* A-La₂O₃, substitutional F on the O site (F_O), charge 0, spin 1/2, on the O site with 6 La at a mean 2.73 Å, about C3v symmetry, nucleus: La with 7 O at 2.35 to 2.73 Å, 3.88 Å from the atom with the most spin, mean of 3 alike: r2SCAN on HSE06 geometries (remark: hardly checked against measurements for such a metal; this charge is never the stable one; the defect's images may have set the spin's place; the orbital term is left out, and may be large; the isotropic part lacks core polarization) ¹³⁹La isotropic hyperfine coupling constant 1.62 MHz, lanthanum-139 axial hyperfine parameter b (with A∥ = a + 2b) -0.07 MHz